{"formula": "gas-phase insertion Si(CH3)3(N(CH3)2) + SiCl2 → CH3N(CH3)Si(CH3)2SiCl2CH3", "xc": "ωB97M-V//ωB97X-D3(BJ)", "remark": "this method missed its lab check on activation energies", "activation enthalpy at 298 K (from separated reactants, singlet path) [kJ/mol]": 87.0}
{"formula": "gas-phase reaction NiCp2 + H2O → NiCp(OH) + CpH", "xc": "r²SCAN-D4//PBE0-D3(BJ)", "remark": "not checked against measurements; the saddle lies below the separated products; the barrier from the reactants' complex may be much higher", "activation enthalpy at 298 K (one step, from separated reactants) [kJ/mol]": 90.2}
{"formula": "bimolecular oxidative-addition reaction between RhCl(PF3)(g) and N2H4(g) producing Rh(NH2)2Cl(PF3)(g)", "xc": "r²SCAN-D4//ωB97X-D3(BJ)", "remark": "the same calculation in ωB97M-V missed its lab check on activation energies", "activation enthalpy at 298 K (from separated reactants, triplet path) [kJ/mol]": -4.7}
{"formula": "gas-phase reaction HfCpCl3 + HOSiH2OSiH2OH → Hf(OSiH2OSiH2OH)Cl3 + CpH", "case": "second reactant: a molecular model of a pair of neighbouring silanols; surface modeled: silica", "xc": "PBE0-D3(BJ)//ωB97X-D3(BJ)", "remark": "not checked against measurements; a proton relay through the neighboring OH wasn't searched, and can be far lower; another of the model's groups binds in the highest saddle, which may lie too low", "activation enthalpy at 298 K (from separated reactants, singlet path) [kJ/mol]": 8.7}
{"formula": "gas-phase reaction CrCp2 + HF → CrCpF + CpH", "xc": "PBE0-D3(BJ)", "remark": "not checked against measurements; a ground state's spin is unsure; the products need a change of spin; the barrier from the reactants' complex may be much higher", "activation enthalpy at 298 K (one step, from separated reactants) [kJ/mol]": 89.7, "activation entropy at 298 K and 1 bar (one step, from separated reactants) [J/(mol K)]": -142}
{"formula": "gas-phase reaction SiMe3(NMe2) → SiHMe3 + MeN=CH2", "xc": "CCSD(T)//PBE0-D3(BJ)", "remark": "not checked against measurements", "activation enthalpy at 298 K (one step) [kJ/mol]": 342.5}
{"formula": "gas-phase reaction Rh(acac)(C2H4)2 + H2 → RhH(C2H4)2 + Hacac", "case": "acac: acetylacetonato", "xc": "r²SCAN-D4//PBE0-D3(BJ)", "remark": "not checked against measurements; the saddle lies below the separated products; oxidative addition wasn't searched", "activation enthalpy at 298 K (one step, from separated reactants) [kJ/mol]": 113.2}
{"formula": "gas-phase reaction Ti(OEt)4 → TiH(OEt)3 + MeCHO", "xc": "ωB97M-V//PBE0-D3(BJ)", "remark": "not checked against measurements; the saddle lies below the separated products", "activation enthalpy at 298 K (one step) [kJ/mol]": 199.3, "Gibbs energy of activation at 298 K and 1 bar (one step) [kJ/mol]": 203, "Gibbs energy of activation at 500 K and 1 bar (one step) [kJ/mol]": 203, "Gibbs energy of activation at 700 K and 1 bar (one step) [kJ/mol]": 203}